- bare Rh(111) surface, Cl atom (bonded to Ta, and to 2 Rh of the surface; one of 2 alike) of intact adsorbed TaCl5, coverage 1.01 per nm²: r²SCAN+rVV10 chlorine–tantalum bond length 2.59 angstrom, shortest adsorbate–surface Cl–Rh distance 2.46 angstrom, d_max(Cl–Rh) to the surface 2.56 angstrom, height along the surface normal, measured from the adsorbate-free slab's topmost heavy atom 2.1 angstrom
- bare Ru(0001) surface, Cl atom (in Cl4Ta; bonded to Ta) of the adsorbed product of the step TaCl5 → TaCl4* + Cl*, coverage 0.99 per nm²: r²SCAN+rVV10 (remark: the product may have lower forms) chlorine–tantalum bond length 2.30 angstrom, height along the surface normal, measured from the adsorbate-free slab's topmost heavy atom 3.6 angstrom
- O-covered Ir(111) (0.25 ML, fcc sites, 2×2), Cl atom (in Cl4Ta; bonded to Ta) of reacted TaCl5 (split into Cl4Ta (on Ir and O) and Cl (on Ir)), coverage 0.98 per nm²: r²SCAN+rVV10 (remark: other products may be lower) chlorine–tantalum bond length 2.30 angstrom, height along the surface normal, measured from the adsorbate-free slab's topmost heavy atom 3.3 angstrom
- hydroxylated m-HfO2(-111) slab with 2.3 singly coordinated and 2.3 bridge-bonded OH groups per nm² of surface, Cl atom (in Cl4Ta; bonded to Ta; one of 2 alike) of the adsorbed product of the step O-H* + TaCl5 → O-TaCl4* + HCl, coverage 0.76 per nm²: r²SCAN+rVV10 (remark: the product may have lower forms) chlorine–tantalum bond length 2.32 angstrom, height along the surface normal, measured from the adsorbate-free slab's topmost heavy atom 3.2 angstrom
- pristine NiSi(010) in the Pnma setting with b as the smallest lattice parameter, Cl atom (in Cl3Ta; bonded to Ta) of reacted TaCl5 (split into Cl3Ta (on Ni and Si) and 2 × Cl (on Si)), coverage 0.89 per nm²: r²SCAN+rVV10 (remark: the thin slab distorts; the surface is metastable, as it has a lower form; other products may be lower) chlorine–tantalum bond length 2.28 angstrom, height along the surface normal, measured from the adsorbate-free slab's topmost heavy atom 3.5 angstrom
- bare cubic TaN(100), distorted, Cl atom (bonded to Ta of the surface) of reacted HCl (split into Cl (on Ta) and H (on Ta)), coverage 0.65 per nm²: r²SCAN+rVV10 (remark: the thin slab distorts; the surface is metastable, as it has a lower form; other products may be lower) Cl–Ta bond length to the surface 2.39 angstrom, height along the surface normal, measured from the adsorbate-free slab's topmost heavy atom 1.8 angstrom